Calculated properties

1. W [Im-3m], jump of one solute Ge atom into a neighboring W vacancy, 2.74 Å jump with fractional vector 0.5, 0.5, 0.5: r²SCAN + a wind-force scattering model (remark: this method missed its lab check; its sign is often wrong in transition metals) wind effective charge–resistivity product K for current along the hop direction (negative if the atom is pushed with the electrons) 44 uOhm cm
2. CoSi [P213, cubic], exchange of a host Si atom with a neighboring Si vacancy, jump vector (-0.19, 0.31, 0.5) in fractional coordinates, jump length 2.71 Å: r²SCAN + a wind-force scattering model (remark: this method missed its lab check; the scattering model may not suit this case; may be far off, as the crystal has few carriers; rough, as its electronic state may switch along the path; not relaxed in its magnetic state; its sign is often wrong in transition metals) wind effective charge–resistivity product K for current along the hop direction (negative if the atom is pushed with the electrons) 183 uOhm cm